Relaxed structures from a DFT study of the reaction N-H* + Sn(tBu)(NMe2)3 → N-Sn(tBu)(NMe2)2* + HNMe2 (first ligand exchange) on β-Si3N4(0001) with 6.0 NH2 and 6.0 NH per nm²

They can include metastable forms, forms that only their symmetry keeps from distorting, and reference structures, such as a clean host or a free molecule. Many lattices were held, and may come from another functional. Learned potentials proposed many of the starting structures, and made any amorphous part.

A slab (10 C, 72 H, 72 N, 45 Si and 1 Sn atoms), relaxed in r2SCAN+rVV10 with the first 60 atoms held:
200
Lattice="13.1581 0 0 -6.5791 11.3953 0 0 0 30" pbc="T T F"
H 10.907 0.976 6
H 6.859 1.361 6
H 1.971 1.461 6
H 4.328 4.775 6
H 0.28 5.159 6
H 8.55 5.26 6
H -2.251 8.573 6
H 6.859 8.958 6
H 1.971 9.058 6
H 4.546 1.866 6.36
H -0.657 2.727 6.36
H 9.268 3.005 6.359
H -2.033 5.664 6.36
H 5.922 6.525 6.36
H 2.69 6.803 6.359
H 4.546 9.463 6.36
H -0.657 10.323 6.36
H -3.89 10.602 6.359
N 8.772 0 7.197
Si 10.487 0.212 7.197
Si 7.731 1.378 7.197
Si 1.52 2.207 7.197
N -0.203 2.392 7.197
N 4.609 2.426 7.197
N 8.752 2.779 7.197
N 2.193 3.798 7.197
Si 3.908 4.011 7.197
Si 1.152 5.177 7.197
Si 8.099 6.006 7.197
N -1.97 6.225 7.197
N 6.376 6.19 7.197
N 2.173 6.577 7.197
N -4.386 7.597 7.197
Si -2.672 7.809 7.197
Si 7.731 8.975 7.197
Si 1.52 9.804 7.197
N -0.203 9.989 7.197
N 4.609 10.023 7.197
N -4.406 10.375 7.197
N 4.386 0 8.649
N 10.985 1.02 8.649
N 1.97 1.372 8.649
N 6.782 1.406 8.649
Si 5.059 1.591 8.649
Si -1.152 2.42 8.649
Si 9.251 3.586 8.649
N -2.193 3.798 8.649
N 4.406 4.818 8.649
N 0.203 5.205 8.649
N 8.549 5.171 8.649
Si -1.52 5.39 8.649
Si 5.427 6.218 8.649
Si 2.672 7.384 8.649
N 4.386 7.597 8.649
N -2.173 8.617 8.649
N 1.97 8.969 8.649
N 6.782 9.003 8.649
Si 5.059 9.188 8.649
Si -1.152 10.017 8.649
Si -3.908 11.183 8.649
N 8.774 0.002 10.127
Si 10.496 0.201 10.107
Si 7.739 1.388 10.101
Si 1.504 2.207 10.102
N -0.22 2.392 10.097
N 4.618 2.413 10.096
N 8.76 2.792 10.095
N 2.192 3.798 10.131
Si 3.913 3.997 10.101
Si 1.159 5.189 10.102
Si 8.085 6.009 10.098
N -1.962 6.21 10.096
N 6.361 6.189 10.092
N 2.178 6.591 10.096
N -4.384 7.598 10.128
Si -2.663 7.798 10.102
Si 7.74 8.988 10.098
Si 1.507 9.807 10.102
N -0.219 9.991 10.094
N 4.618 10.011 10.091
N -4.397 10.39 10.096
Si 5.41 6.209 11.549
N 6.794 9.014 11.548
Si 5.073 9.18 11.548
N 11 0.995 11.567
N 1.95 1.376 11.558
N 6.798 1.421 11.556
Si 5.079 1.589 11.559
Si -1.163 2.403 11.561
Si 9.246 3.603 11.552
N 4.409 4.802 11.554
N 0.216 5.217 11.558
N 8.534 5.177 11.551
Si -1.504 5.383 11.556
Si 2.662 7.406 11.557
N 4.381 7.595 11.639
N -2.165 8.599 11.557
N 1.951 8.977 11.554
Si -1.159 10.006 11.558
Si -3.91 11.199 11.559
N 4.388 0.001 11.653
N 10.965 3.796 11.654
N -0.154 2.437 12.946
N 4.57 2.458 12.941
N 8.743 2.734 12.938
N -2.019 6.246 12.94
N 6.415 6.229 12.927
N 2.166 6.535 12.942
N -0.154 10.012 12.939
N 4.567 10.036 12.929
N -4.405 10.319 12.94
Si 10.487 0.211 13.041
Si 7.727 1.356 13.019
Si 1.544 2.214 13.019
Si 3.902 4.03 13.019
Si 1.149 5.168 13.018
Si 8.107 6.016 13.003
Si -2.679 7.822 13.017
Si 7.723 8.957 13.008
Si 1.543 9.81 13.024
N 8.78 0.005 13.164
N 2.197 3.804 13.182
N -4.383 7.597 13.175
H 4.155 1.826 13.626
H 9.469 2.757 13.649
H -0.46 3.169 13.592
H -2.436 5.614 13.623
H 2.919 6.503 13.631
H 6.085 6.917 13.605
H 4.148 9.403 13.613
H -3.643 10.262 13.618
H -0.492 10.685 13.627
N 6.739 1.275 14.431
N 2.117 1.379 14.418
N 4.34 4.938 14.424
N 0.143 5.086 14.429
N 8.626 5.173 14.424
N -2.237 8.718 14.427
N 6.709 8.87 14.406
N 2.113 9.021 14.436
H 1.813 0.423 14.543
N 11.001 0.955 14.502
H 11.866 1.48 14.459
H 8.24 4.243 14.532
H 5.32 5.16 14.543
H 6.031 9.616 14.507
H 6.076 2.019 14.597
H -0.52 5.841 14.554
H -1.257 8.934 14.556
H 1.807 8.088 14.663
H 10.315 1.367 15.131
H 2.266 9.615 15.246
H 7.25 1.027 15.269
H 2.049 1.902 15.281
H 3.926 4.605 15.284
H 0.661 4.911 15.282
H 8.493 5.715 15.269
H -2.665 8.393 15.284
H 7.223 8.726 15.267
H 9.991 4.054 15.998
H 6.538 11.219 15.977
H -1.694 3.149 16.287
H 4.688 9.267 16.523
H 7.849 3.127 16.593
H 0.12 2.277 16.734
C 10.496 3.403 16.722
H 3.251 8.285 16.746
N 9.7 2.204 16.953
C -6.314 10.992 17.001
H -5.216 11.066 17.05
C 3.848 9.088 17.198
H 6.578 9.956 17.224
H 1.156 9.358 17.307
N 3.037 10.29 17.339
C 8.352 2.545 17.38
H 7.757 1.644 17.555
H 10.68 4.002 17.633
C 0.225 1.96 17.775
Sn 10.591 0.613 17.926
C 12.812 0.563 18.003
H 1.301 1.942 18.006
C 1.762 9.988 17.976
H 4.238 8.696 18.156
H 1.2 10.901 18.183
H 8.316 3.145 18.305
H -0.235 2.72 18.415
H 1.863 9.442 18.929
C -0.036 0.115 19.431
H 1.055 0.073 19.564
H 6.147 10.512 19.647
H 10.03 2.973 19.712
N 9.873 0.882 19.836
H -0.438 0.805 20.178
H 3.377 10.229 20.299
C 10.009 2.177 20.462
C 3.359 11.202 20.8
H 10.928 2.269 21.073
H 9.161 2.383 21.135
H 4.253 11.257 21.448
H 2.48 11.214 21.465

A slab (10 C, 72 H, 72 N, 45 Si and 1 Sn atoms), relaxed in r2SCAN+rVV10 with the first 60 atoms held:
200
Lattice="13.1581 0 0 -6.5791 11.3953 0 0 0 30" pbc="T T F"
H 10.907 0.976 6
H 6.859 1.361 6
H 1.971 1.461 6
H 4.328 4.775 6
H 0.28 5.159 6
H 8.55 5.26 6
H -2.251 8.573 6
H 6.859 8.958 6
H 1.971 9.058 6
H 4.546 1.866 6.36
H -0.657 2.727 6.36
H 9.268 3.005 6.359
H -2.033 5.664 6.36
H 5.922 6.525 6.36
H 2.69 6.803 6.359
H 4.546 9.463 6.36
H -0.657 10.323 6.36
H -3.89 10.602 6.359
N 8.772 0 7.197
Si 10.487 0.212 7.197
Si 7.731 1.378 7.197
Si 1.52 2.207 7.197
N -0.203 2.392 7.197
N 4.609 2.426 7.197
N 8.752 2.779 7.197
N 2.193 3.798 7.197
Si 3.908 4.011 7.197
Si 1.152 5.177 7.197
Si 8.099 6.006 7.197
N -1.97 6.225 7.197
N 6.376 6.19 7.197
N 2.173 6.577 7.197
N -4.386 7.597 7.197
Si -2.672 7.809 7.197
Si 7.731 8.975 7.197
Si 1.52 9.804 7.197
N -0.203 9.989 7.197
N 4.609 10.023 7.197
N -4.406 10.375 7.197
N 4.386 0 8.649
N 10.985 1.02 8.649
N 1.97 1.372 8.649
N 6.782 1.406 8.649
Si 5.059 1.591 8.649
Si -1.152 2.42 8.649
Si 9.251 3.586 8.649
N -2.193 3.798 8.649
N 4.406 4.818 8.649
N 0.203 5.205 8.649
N 8.549 5.171 8.649
Si -1.52 5.39 8.649
Si 5.427 6.218 8.649
Si 2.672 7.384 8.649
N 4.386 7.597 8.649
N -2.173 8.617 8.649
N 1.97 8.969 8.649
N 6.782 9.003 8.649
Si 5.059 9.188 8.649
Si -1.152 10.017 8.649
Si -3.908 11.183 8.649
N 8.778 0.007 10.131
Si 10.501 0.209 10.133
Si 7.741 1.389 10.104
Si 1.502 2.205 10.099
N -0.223 2.381 10.104
N 4.623 2.412 10.098
N 8.766 2.789 10.091
N 2.192 3.794 10.128
Si 3.914 3.995 10.099
Si 1.162 5.187 10.098
Si 8.084 6.007 10.092
N -1.962 6.208 10.097
N 6.362 6.192 10.087
N 2.179 6.589 10.091
N -4.386 7.597 10.128
Si -2.665 7.795 10.099
Si 7.738 8.988 10.096
Si 1.511 9.813 10.096
N -0.217 9.997 10.091
N 4.621 10.017 10.096
N -4.394 10.388 10.096
N 1.957 1.374 11.55
Si 9.26 3.598 11.543
N 4.411 4.807 11.546
N 8.537 5.168 11.541
Si 5.403 6.219 11.535
Si 2.66 7.409 11.548
N 1.947 8.978 11.539
N 6.791 9.019 11.544
Si -1.161 10.007 11.548
N 11.005 0.981 11.622
N 6.808 1.427 11.568
Si 5.088 1.592 11.565
Si -1.154 2.384 11.581
N 0.22 5.214 11.555
Si -1.497 5.376 11.553
N 4.377 7.604 11.63
N -2.165 8.598 11.552
Si 5.069 9.191 11.557
Si -3.91 11.196 11.558
N 4.389 0.002 11.661
N -2.179 3.788 11.658
N 4.584 2.465 12.946
N 8.787 2.721 12.931
N -2.015 6.239 12.938
N 6.41 6.24 12.904
N 2.172 6.53 12.929
N -0.149 10.004 12.923
N -4.41 10.313 12.944
Si 7.757 1.353 13.029
Si 1.567 2.217 13.009
N -0.135 2.417 12.965
Si 3.913 4.039 13.014
Si 1.157 5.166 13.01
Si 8.096 6.02 12.976
Si -2.675 7.814 13.008
Si 7.721 8.943 12.997
Si 1.55 9.801 13.013
N 4.568 10.021 12.962
Si 10.504 0.208 13.146
N 2.208 3.809 13.173
N -4.377 7.592 13.158
N 2.206 11.385 13.177
H 9.597 2.631 13.546
H 4.1 1.841 13.6
H -0.445 3.139 13.617
H -2.437 5.609 13.619
H 2.924 6.504 13.618
H 6.092 6.937 13.581
H 4.125 9.365 13.609
H -3.636 10.24 13.607
H -0.558 10.573 13.656
N 2.227 1.388 14.371
H 8.205 4.212 14.418
N 4.346 4.952 14.417
N 0.154 5.09 14.425
N 8.553 5.166 14.404
N -2.226 8.707 14.424
N 6.7 8.787 14.381
N 2.099 8.983 14.395
H 1.958 0.422 14.489
H 11.909 1.319 14.522
N 6.896 1.458 14.521
H 6.038 1.998 14.531
H 5.326 5.179 14.53
H -0.502 5.852 14.544
H 5.998 9.506 14.495
N 10.95 0.983 14.626
H 1.824 8.041 14.614
H -1.234 8.825 14.587
H 6.823 0.628 15.091
H 2.151 1.892 15.245
H 8.251 5.668 15.232
H 7.216 8.644 15.239
H 2.393 9.568 15.182
H 3.945 4.604 15.279
H 0.679 4.927 15.277
H -2.693 8.394 15.267
H 9.182 2.455 15.432
H -1.917 3.469 15.449
H -6.367 11.261 15.413
H 10.087 4.708 15.938
H 0.154 2.487 16.105
C 10.538 3.761 16.23
N 9.511 2.702 16.367
C -6.196 11.107 16.479
H 7.759 3.862 16.594
H 4.625 9.135 16.592
H 6.63 10.097 16.737
H -5.109 11.144 16.659
Sn 10.653 0.763 16.83
H 3.087 8.299 16.759
H 0.993 9.659 16.788
N 2.958 10.402 16.789
C 0.266 2.126 17.133
C 3.661 9.171 17.11
C 8.338 3.121 17.154
H -2.081 3.876 17.169
H 1.137 11.389 17.151
C -0.325 0.736 17.341
C 1.602 10.413 17.314
H 1.345 2.101 17.363
H 7.707 2.258 17.357
H -0.182 2.863 17.806
H 8.654 3.548 18.1
H 3.844 9.018 18.188
H 1.531 10.197 18.39
C -0.171 0.334 18.801
N 10.004 1.219 18.84
H 10.559 3.261 18.888
H 0.901 0.276 19.044
H 5.974 10.746 19.007
H 3.276 10.571 19.329
H 12.53 1.051 19.483
C 10.293 2.437 19.551
C 9.865 0.155 19.805
H 9.43 2.778 20.157
H 11.132 2.328 20.268
H 8.929 0.247 20.388
H 10.69 0.145 20.544

A slab (10 C, 72 H, 72 N, 45 Si and 1 Sn atoms), relaxed in r2SCAN+rVV10 with the first 60 atoms held:
200
Lattice="13.1581 0 0 -6.5791 11.3953 0 0 0 30" pbc="T T F"
H 10.907 0.976 6
H 6.859 1.361 6
H 1.971 1.461 6
H 4.328 4.775 6
H 0.28 5.159 6
H 8.55 5.26 6
H -2.251 8.573 6
H 6.859 8.958 6
H 1.971 9.058 6
H 4.546 1.866 6.36
H -0.657 2.727 6.36
H 9.269 3.005 6.359
H -2.033 5.664 6.36
H 5.922 6.525 6.36
H 2.689 6.803 6.359
H 4.546 9.463 6.36
H -0.657 10.323 6.36
H -3.89 10.602 6.359
N 8.772 0 7.197
Si 10.487 0.212 7.197
Si 7.731 1.379 7.197
Si 1.52 2.207 7.197
N -0.203 2.392 7.197
N 4.609 2.426 7.197
N 8.752 2.779 7.197
N 2.193 3.798 7.197
Si 3.908 4.011 7.197
Si 1.152 5.177 7.197
Si 8.099 6.006 7.197
N -1.97 6.225 7.197
N 6.376 6.191 7.197
N 2.173 6.577 7.197
N -4.386 7.597 7.197
Si -2.672 7.809 7.197
Si 7.731 8.975 7.197
Si 1.52 9.804 7.197
N -0.203 9.989 7.197
N 4.609 10.023 7.197
N -4.406 10.375 7.197
N 4.386 0 8.649
N 10.985 1.02 8.649
N 1.97 1.372 8.649
N 6.783 1.406 8.649
Si 5.059 1.591 8.649
Si -1.152 2.42 8.649
Si 9.251 3.586 8.649
N -2.193 3.799 8.649
N 4.406 4.818 8.649
N 0.203 5.205 8.649
N 8.549 5.171 8.649
Si -1.52 5.389 8.649
Si 5.427 6.218 8.649
Si 2.672 7.384 8.649
N 4.386 7.597 8.649
N -2.173 8.617 8.649
N 1.97 8.969 8.649
N 6.782 9.003 8.649
Si 5.059 9.188 8.649
Si -1.152 10.017 8.649
Si -3.908 11.183 8.649
N 8.772 0 10.13
Si 10.493 0.2 10.102
Si 7.739 1.39 10.102
Si 1.505 2.207 10.101
N -0.219 2.391 10.094
N 4.618 2.413 10.094
N 8.76 2.792 10.093
N 2.193 3.798 10.132
Si 3.914 3.998 10.101
Si 1.159 5.189 10.101
Si 8.085 6.006 10.101
N -1.963 6.211 10.094
N 6.36 6.191 10.094
N 2.181 6.59 10.093
N -4.386 7.597 10.132
Si -2.664 7.797 10.101
Si 7.738 8.988 10.101
Si 1.506 9.805 10.102
N -0.219 9.989 10.093
N 4.618 10.01 10.094
N -4.398 10.389 10.095
N 4.388 0.001 11.647
N 10.992 0.998 11.556
N 1.952 1.374 11.555
N 6.797 1.423 11.555
Si 5.079 1.588 11.555
Si -1.165 2.404 11.556
Si 9.245 3.598 11.556
N 10.964 3.795 11.648
N 4.412 4.803 11.555
N 0.213 5.217 11.555
N 8.53 5.173 11.556
Si -1.507 5.382 11.554
Si 5.414 6.21 11.554
Si 2.666 7.403 11.554
N 4.385 7.599 11.648
N -2.166 8.599 11.556
N 1.948 8.973 11.554
N 6.795 9.019 11.556
Si 5.074 9.187 11.556
Si -1.16 10.006 11.556
Si -3.908 11.198 11.555
N -0.152 2.427 12.933
N 4.551 2.453 12.93
N 8.755 2.723 12.939
N -2.021 6.245 12.937
N 6.42 6.224 12.937
N 2.179 6.513 12.93
N -0.158 10.019 12.939
N 4.56 10.048 12.94
N -4.398 10.32 12.938
Si 10.476 0.229 13.026
Si 7.721 1.361 13.026
Si 1.539 2.21 13.015
Si 3.895 4.027 13.015
Si 1.144 5.159 13.014
Si 8.114 6.008 13.016
Si -2.682 7.819 13.015
Si 7.727 8.961 13.016
Si 1.538 9.805 13.024
N 8.771 0 13.186
N 2.192 3.799 13.187
N -4.386 7.596 13.183
H 4.134 1.819 13.612
H 9.526 2.66 13.608
H -0.494 3.105 13.615
H -2.447 5.612 13.615
H 2.937 6.47 13.612
H 6.084 6.91 13.616
H 4.118 9.411 13.606
H -3.635 10.267 13.616
H -0.487 10.721 13.605
N 10.932 1.137 14.411
N 6.704 1.306 14.406
N 2.097 1.373 14.426
N 4.343 4.925 14.427
N 0.142 5.099 14.426
N 8.669 5.168 14.424
N -2.23 8.719 14.422
N 2.095 8.95 14.403
N 6.721 8.9 14.422
H 1.784 0.417 14.541
H 11.911 1.359 14.527
H 6.021 2.042 14.518
H 8.36 4.209 14.523
H 5.327 5.131 14.542
H -0.529 5.847 14.54
H 1.8 7.99 14.511
H -1.244 8.933 14.516
H 6.045 9.648 14.519
H 7.087 0.984 15.292
H 10.461 0.954 15.294
H 1.993 1.902 15.283
H 3.935 4.571 15.283
H 0.654 4.926 15.283
H 8.556 5.686 15.286
H -2.617 8.36 15.286
H 7.225 8.741 15.286
H 2.185 9.44 15.29
H 4.384 8.767 16.116
H -1.186 10.825 16.096
H 9.947 3.179 16.172
H 8.339 2.499 16.435
H 0.204 9.769 16.355
H 4.586 10.495 16.421
C -0.446 10.501 16.842
C 9.305 2.684 16.914
C 4.266 9.553 16.875
H 2.488 7.589 17.018
H 5.338 1.631 17.102
H 11.891 2.106 17.135
N 6.906 0.253 17.291
N 9.916 1.431 17.328
N 2.871 9.632 17.279
H 9.156 3.393 17.75
H 4.948 9.313 17.711
H -0.997 9.999 17.659
C 2.393 8.364 17.794
C 6.055 1.28 17.861
C 11.237 1.641 17.889
H 1.335 8.425 18.068
Sn 2.168 11.353 18.13
H 11.696 0.69 18.179
H 6.644 2.145 18.181
H 5.462 0.931 18.726
H 2.954 8.006 18.676
H 11.241 2.304 18.773
C 2.15 11.276 20.335
H 1.159 9.329 20.424
H 3.698 9.732 20.38
H 0.042 10.703 20.416
H 9.291 1.982 20.545
H 4.324 11.384 20.518
H 7.543 1.698 20.58
C 1.016 10.355 20.775
C 3.495 10.725 20.795
C 8.513 1.288 20.878
H 0.969 10.321 21.874
H 3.505 10.632 21.892
H 8.536 1.271 21.978

A slab (10 C, 72 H, 72 N, 45 Si and 1 Sn atoms), relaxed in r2SCAN+rVV10 with the first 60 atoms held:
200
Lattice="13.1581 0 0 -6.5791 11.3953 0 0 0 30" pbc="T T F"
H 10.907 0.976 6
H 6.859 1.361 6
H 1.971 1.461 6
H 4.328 4.775 6
H 0.28 5.159 6
H 8.55 5.26 6
H -2.251 8.573 6
H 6.859 8.958 6
H 1.971 9.058 6
H 4.546 1.866 6.36
H -0.657 2.727 6.36
H 9.269 3.005 6.359
H -2.033 5.664 6.36
H 5.922 6.525 6.36
H 2.689 6.803 6.359
H 4.546 9.463 6.36
H -0.657 10.323 6.36
H -3.89 10.602 6.359
N 8.772 0 7.197
Si 10.487 0.212 7.197
Si 7.731 1.379 7.197
Si 1.52 2.207 7.197
N -0.203 2.392 7.197
N 4.609 2.426 7.197
N 8.752 2.779 7.197
N 2.193 3.798 7.197
Si 3.908 4.011 7.197
Si 1.152 5.177 7.197
Si 8.099 6.006 7.197
N -1.97 6.225 7.197
N 6.376 6.191 7.197
N 2.173 6.577 7.197
N -4.386 7.597 7.197
Si -2.672 7.809 7.197
Si 7.731 8.975 7.197
Si 1.52 9.804 7.197
N -0.203 9.989 7.197
N 4.609 10.023 7.197
N -4.406 10.375 7.197
N 4.386 0 8.649
N 10.985 1.02 8.649
N 1.97 1.372 8.649
N 6.783 1.406 8.649
Si 5.059 1.591 8.649
Si -1.152 2.42 8.649
Si 9.251 3.586 8.649
N -2.193 3.799 8.649
N 4.406 4.818 8.649
N 0.203 5.205 8.649
N 8.549 5.171 8.649
Si -1.52 5.389 8.649
Si 5.427 6.218 8.649
Si 2.672 7.384 8.649
N 4.386 7.597 8.649
N -2.173 8.617 8.649
N 1.97 8.969 8.649
N 6.782 9.003 8.649
Si 5.059 9.188 8.649
Si -1.152 10.017 8.649
Si -3.908 11.183 8.649
N 8.772 0 10.129
Si 10.493 0.2 10.101
Si 7.739 1.39 10.102
Si 1.505 2.208 10.101
N -0.219 2.391 10.094
N 4.618 2.414 10.094
N 8.76 2.792 10.093
N 2.193 3.799 10.133
Si 3.914 3.999 10.101
Si 1.159 5.189 10.101
Si 8.085 6.006 10.101
N -1.963 6.211 10.095
N 6.36 6.191 10.094
N 2.18 6.591 10.094
N -4.386 7.597 10.133
Si -2.664 7.797 10.101
Si 7.738 8.988 10.101
Si 1.506 9.805 10.102
N -0.219 9.989 10.094
N 4.618 10.009 10.093
N -4.398 10.389 10.095
N 4.388 0.001 11.648
N 10.993 0.998 11.555
N 1.953 1.375 11.555
N 6.797 1.423 11.555
Si 5.079 1.588 11.555
Si -1.164 2.404 11.555
Si 9.245 3.599 11.556
N 10.964 3.796 11.648
N 4.411 4.803 11.555
N 0.214 5.218 11.555
N 8.53 5.174 11.556
Si -1.506 5.382 11.554
Si 5.414 6.21 11.554
Si 2.665 7.403 11.555
N 4.385 7.599 11.648
N -2.166 8.599 11.556
N 1.949 8.974 11.555
N 6.795 9.019 11.557
Si 5.074 9.186 11.556
Si -1.16 10.006 11.556
Si -3.909 11.199 11.555
N -0.152 2.427 12.932
N 4.553 2.454 12.931
N 8.754 2.724 12.939
N -2.021 6.246 12.937
N 6.42 6.225 12.937
N 2.177 6.517 12.932
N -0.158 10.018 12.939
N 4.56 10.047 12.939
N -4.399 10.322 12.939
Si 10.476 0.228 13.024
Si 7.722 1.361 13.024
Si 1.54 2.211 13.015
Si 3.896 4.028 13.015
Si 1.144 5.16 13.015
Si 8.114 6.01 13.015
Si -2.681 7.82 13.016
Si 7.726 8.962 13.016
Si 1.538 9.805 13.025
N 8.771 0 13.183
N 2.193 3.8 13.186
N -4.386 7.598 13.183
H 4.136 1.819 13.614
H 9.526 2.659 13.606
H -0.494 3.104 13.615
H -2.447 5.612 13.616
H 2.934 6.475 13.616
H 6.084 6.91 13.616
H 4.12 9.412 13.607
H -3.637 10.269 13.616
H -0.488 10.718 13.607
N 10.932 1.137 14.406
N 6.705 1.302 14.407
N 2.097 1.374 14.426
N 4.342 4.927 14.427
N 0.142 5.097 14.427
N 8.668 5.169 14.422
N -2.23 8.72 14.423
N 6.72 8.9 14.423
N 2.095 8.959 14.412
H 1.785 0.419 14.543
H 11.911 1.355 14.523
H 6.026 2.041 14.52
H 8.359 4.21 14.519
H 5.326 5.133 14.544
H -0.529 5.846 14.543
H 1.793 8.002 14.531
H -1.245 8.932 14.522
H 6.044 9.647 14.523
H 7.103 0.991 15.29
H 10.457 0.957 15.288
H 1.999 1.904 15.283
H 3.933 4.576 15.283
H 0.651 4.919 15.283
H 8.557 5.686 15.285
H -2.623 8.365 15.286
H 7.224 8.737 15.286
H 2.164 9.464 15.291
H 9.937 3.178 16.066
H 4.33 8.812 16.126
H -1.139 10.845 16.112
H 8.33 2.527 16.402
H 0.236 9.788 16.444
H 4.568 10.534 16.434
C 9.311 2.723 16.845
C 4.244 9.595 16.893
C -0.423 10.54 16.888
H 5.419 1.727 17.002
H 11.913 2.059 16.972
H 2.364 7.677 17.048
N 6.923 0.3 17.325
N 9.922 1.484 17.299
N 2.863 9.694 17.336
H 9.193 3.47 17.651
H 4.945 9.338 17.708
H -1.002 10.067 17.703
C 6.059 1.355 17.818
C 11.267 1.707 17.792
C 2.38 8.428 17.853
Sn 8.766 0.039 18.172
H 11.705 0.781 18.18
H 6.644 2.203 18.189
H 1.358 8.522 18.236
H 5.388 1.024 18.629
H 11.317 2.467 18.591
H 3.01 8.02 18.662
C 8.779 0.064 20.392
H 9.02 2.238 20.474
H 3.963 10.165 20.494
H 0.199 10.58 20.51
H 6.794 0.951 20.59
H 10.54 1.342 20.577
H 2.428 9.299 20.622
C 7.337 0.049 20.885
C 9.486 1.328 20.866
C 2.944 10.224 20.89
H 7.322 -0.001 21.984
H 9.444 1.383 21.964
H 3.017 10.256 21.987

A slab (10 C, 72 H, 72 N, 45 Si and 1 Sn atoms), relaxed in r2SCAN+rVV10 with the first 60 atoms held:
200
Lattice="13.1581 0 0 -6.5791 11.3953 0 0 0 30" pbc="T T F"
H 10.907 0.976 6
H 6.859 1.361 6
H 1.971 1.461 6
H 4.328 4.775 6
H 0.28 5.159 6
H 8.55 5.26 6
H -2.251 8.573 6
H 6.859 8.958 6
H 1.971 9.058 6
H 4.546 1.866 6.36
H -0.657 2.727 6.36
H 9.269 3.005 6.359
H -2.033 5.664 6.36
H 5.922 6.525 6.36
H 2.689 6.803 6.359
H 4.546 9.463 6.36
H -0.657 10.323 6.36
H -3.89 10.602 6.359
N 8.772 0 7.197
Si 10.487 0.212 7.197
Si 7.731 1.379 7.197
Si 1.52 2.207 7.197
N -0.203 2.392 7.197
N 4.609 2.426 7.197
N 8.752 2.779 7.197
N 2.193 3.798 7.197
Si 3.908 4.011 7.197
Si 1.152 5.177 7.197
Si 8.099 6.006 7.197
N -1.97 6.225 7.197
N 6.376 6.191 7.197
N 2.173 6.577 7.197
N -4.386 7.597 7.197
Si -2.672 7.809 7.197
Si 7.731 8.975 7.197
Si 1.52 9.804 7.197
N -0.203 9.989 7.197
N 4.609 10.023 7.197
N -4.406 10.375 7.197
N 4.386 0 8.649
N 10.985 1.02 8.649
N 1.97 1.372 8.649
N 6.783 1.406 8.649
Si 5.059 1.591 8.649
Si -1.152 2.42 8.649
Si 9.251 3.586 8.649
N -2.193 3.799 8.649
N 4.406 4.818 8.649
N 0.203 5.205 8.649
N 8.549 5.171 8.649
Si -1.52 5.389 8.649
Si 5.427 6.218 8.649
Si 2.672 7.384 8.649
N 4.386 7.597 8.649
N -2.173 8.617 8.649
N 1.97 8.969 8.649
N 6.782 9.003 8.649
Si 5.059 9.188 8.649
Si -1.152 10.017 8.649
Si -3.908 11.183 8.649
Si 10.492 0.199 10.101
Si 7.738 1.39 10.103
Si 1.505 2.207 10.101
N -0.219 2.391 10.094
N 4.618 2.412 10.094
N 8.76 2.792 10.092
N 2.193 3.798 10.132
Si 3.915 3.997 10.101
Si 1.159 5.189 10.1
Si 8.086 6.006 10.101
N -1.962 6.212 10.094
N 6.36 6.19 10.094
N 2.182 6.59 10.093
N -4.386 7.598 10.131
Si -2.665 7.798 10.101
Si 7.737 8.988 10.102
Si 1.506 9.803 10.104
N -0.219 9.988 10.093
N 4.618 10.009 10.095
N -4.399 10.389 10.094
N 2.193 11.394 10.132
N 4.386 0 11.646
N 10.99 1 11.555
N 1.95 1.374 11.555
N 6.799 1.423 11.558
Si 5.081 1.586 11.555
Si -1.166 2.407 11.555
Si 9.245 3.6 11.554
N -2.194 3.799 11.647
N 4.414 4.8 11.555
N 0.214 5.219 11.554
N 8.532 5.176 11.556
Si -1.506 5.385 11.556
Si 5.417 6.208 11.555
Si 2.669 7.4 11.553
N 4.387 7.598 11.648
N -2.168 8.6 11.554
N 1.949 8.97 11.559
N 6.794 9.02 11.557
Si 5.073 9.187 11.559
Si -1.162 10.006 11.554
Si -3.911 11.197 11.555
N -0.157 2.425 12.934
N 4.55 2.448 12.933
N 8.752 2.725 12.933
N 6.421 6.22 12.938
N -2.018 6.251 12.94
N 2.19 6.505 12.928
N -0.16 10.024 12.935
N 4.557 10.05 12.943
N -4.402 10.322 12.939
Si 10.471 0.23 13.02
Si 7.725 1.363 13.031
Si 1.535 2.207 13.014
Si 3.896 4.023 13.014
Si 1.147 5.155 13.011
Si 8.115 6.007 13.017
Si -2.682 7.826 13.016
Si 7.724 8.96 13.018
Si 1.535 9.802 13.027
N 2.194 3.794 13.183
N -4.387 7.597 13.184
N 2.19 11.392 13.19
H 4.109 1.812 13.6
H 9.508 2.685 13.618
H -0.494 3.109 13.613
H -2.45 5.618 13.615
H 2.958 6.443 13.6
H 6.085 6.905 13.617
H 4.122 9.418 13.619
H -3.635 10.262 13.611
H -0.506 10.71 13.606
N 10.918 1.155 14.407
N 6.735 1.345 14.421
N 2.094 1.371 14.424
N 4.341 4.922 14.425
N 0.14 5.092 14.414
N 8.673 5.172 14.427
H 1.816 7.953 14.412
N -2.244 8.74 14.416
N 2.076 8.933 14.414
N 6.718 8.89 14.424
H 1.785 0.414 14.536
H 11.896 1.368 14.543
H 5.996 2.024 14.515
H 5.323 5.13 14.547
H -0.535 5.838 14.514
H 6.041 9.634 14.543
H 8.362 4.217 14.551
H -1.262 8.939 14.556
H 6.929 0.829 15.268
H 10.457 0.894 15.266
H 1.986 1.898 15.282
H 3.924 4.579 15.281
H 0.64 4.925 15.278
H 8.585 5.705 15.283
H -2.664 8.423 15.28
H 7.216 8.697 15.283
H 1.867 9.349 15.32
H 4.523 1.091 15.973
H -2.177 10.76 16.298
H -1.238 6.801 16.385
H 3.489 10.576 16.402
H 0.373 7.517 16.496
H 8.695 0.266 16.685
C 4.622 0.331 16.76
H 6.25 2.414 17.112
C -0.539 7.312 17.064
C 2.724 10.87 17.137
H 3.415 8.29 17.195
N 5.973 0.344 17.3
H 3.848 0.548 17.52
H -3.108 7.836 17.474
N -1.134 8.546 17.533
N 1.901 9.717 17.453
C 6.308 1.631 17.883
H -0.298 6.597 17.874
C 2.703 8.62 17.965
H 3.254 11.289 18.012
H 2.073 7.763 18.221
C -2.414 8.332 18.172
H 7.333 1.632 18.268
Sn 0.046 10.048 18.252
H -2.87 9.285 18.46
H 5.635 1.934 18.706
H 3.29 8.89 18.863
H -2.367 7.691 19.072
C 0.07 10.141 20.458
H 2.176 10.722 20.499
H 5.089 0.273 20.571
H 7.631 0.695 20.564
H -0.469 8.028 20.64
H 1.276 8.329 20.649
H -2.097 10.01 20.706
C 1.21 11.057 20.889
C 0.308 8.724 20.971
C -1.266 10.672 20.965
H 1.284 11.068 21.988
H 0.305 8.721 22.072
H -1.241 10.751 22.063
